First-principles data

The etch step (*O)2SiF2 + HF(g) → (*O)SiF3 + *OH (HF breaking the Si-O back bond; once the site has reacted with 1 HF) on amorphous SiO2 with 1.4 free OH per nm² (at the Si that starts bonded to F at 1.58, F at 1.58, O at 1.59 and O at 1.60 Å, whose 1.60 Å bond breaks, 1.45 nm² cell) was studied in HSE06-D3(BJ)//r²SCAN+rVV10 (remark: r2SCAN+rVV10 missed its lab check on barriers; one patch of a glass that a learned potential made; one site of one small amorphous model; the surface is metastable, as it has a lower form), where its E_a (from the adsorbed state) equals 0.99 eV, its E(TS) − E(separated reactants) equals 0.58 eV and its activation energy of the reverse reaction equals 0.91 eV.